Calculated properties

Within r²SCAN+SOC + Boltzmann transport with a constant mean free path, L12 Pd3Sn (r2SCAN-relaxed structure) (remark: not checked against measurements) is found to have a transverse orbital magnetoresistance Δρ/ρ (averaged over three axes, with field times mean free path at 100 T nm) of 2.3 %, a transverse orbital magnetoresistance Δρ/ρ (averaged over three axes, with field times mean free path at 1000 T nm) of 110 %, a longitudinal orbital magnetoresistance Δρ/ρ (averaged over three axes, with field times mean free path at 100 T nm) of 1.9 % and a longitudinal orbital magnetoresistance Δρ/ρ (averaged over three axes, with field times mean free path at 1000 T nm) of 57 %.
the aqueous cleavage of the Si-N bond of Si(SiH3)(NH2)2-NHSiH3 (a cluster model of silicon-rich nitride) by HF2⁻ (3 additional explicit H₂O, etchant at 1 mol L⁻¹, associative reaction path) was studied in ωB97M-V/SMD//B3LYP-D4 (remark: this method missed its lab check; probably overstates the barrier, as another protonated group would leave first; ωB97M-V's Si-N barriers are far below those from measured etch rates), where its Gibbs energy barrier at 25 °C (largest rise from the reactants or any minimum reached first) equals 67.8 kJ/mol, its log10 of the Eyring rate per bond in s⁻¹ (25 °C, 1 mol/L of etchant) equals 0.9 and its log10 of the second-order Eyring rate constant per bond in L mol⁻¹ s⁻¹ (25 °C, dilute limit) equals 6.9.